We ran DFT-LDA on the (10-11) facet of rhombohedral intermetallic NbAu4 (R-3m) (10.0 Å thick) and found that its DOS near EF (about ±0.2 eV) is 0.406 states/eV per atom.

We ran DFT (PBEsol) on a film, in (110) orientation, of intermetallic TaAuAg (thickness ~8 Å, Cd replacing the outermost Ag atoms) and found that its DOS near EF (about ±0.2 eV) is 0.461 states/eV per atom.

We ran DFT (PBEsol) on tetragonal intermetallic WMo2Cr (P4mm) and found that its DOS near EF (about ±0.2 eV) is 0.606 states/eV per atom, its average vF is 4.090 10⁵ m/s, its Voigt–Reuss–Hill shear modulus is 125.5 GPa, its Young's modulus (Voigt–Reuss–Hill average) is 328.5 GPa, its single-crystal elastic constant C11 is 503.4 GPa and its single-crystal elastic constant C12 is 169.6 GPa.

When the (11-20) surface of La3P2S (P-3m1) (4.2 Å film) is calculated with r2SCAN meta-GGA, the DOS near EF (about ±0.2 eV) is 0.390 states/eV per atom.

We ran DFT (PBEsol) on the (11-20) facet of hexagonal Hf4AuGeN2 (P-6m2) (8.0 Å thick) and found that its DOS near EF (about ±0.2 eV) is 0.531 states/eV per atom.

We ran HSE06 hybrid DFT on a film, in (110) orientation, of intermetallic Sc2Au3Ag (thickness ~12 Å, Zn replacing the outermost Ag atoms) and found that its DOS near EF (about ±0.2 eV) is 0.367 states/eV per atom.

We ran HSE12 on a film, in (110) orientation, of intermetallic Ba2Zn (roughly 12 angstroms thick) and found that its DOS near EF (about ±0.2 eV) is 0.761 states/eV per atom.

When the (110) facet of tetragonal intermetallic Y3Cu (P4/mmm) (7.3 Å thick) is calculated with HSE06 hybrid DFT, the DOS near EF (about ±0.2 eV) is 1.397 states/eV per atom.

When the (10-11) facet of trigonal intermetallic TiMo2 (P-3m1) (8.9 Å thick) is calculated with r2SCAN meta-GGA, the DOS near EF (about ±0.2 eV) is 1.174 states/eV per atom.

We ran HSEsol on tetragonal intermetallic InSnBi (I4mm) and found that its DOS near EF (about ±0.2 eV) is 0.462 states/eV per atom and its average vF is 11.65 10⁵ m/s.

When the (110) surface of V4Mo5 (I4/mmm) (6.5 Å film) is calculated with HSE06 hybrid DFT, the DOS near EF (about ±0.2 eV) is 0.869 states/eV per atom.

When a (110) film of YScAgCu (about 10 Å thick, with Lu for the outermost Y) is calculated with r2SCAN meta-GGA, the DOS near EF (about ±0.2 eV) is 0.863 states/eV per atom.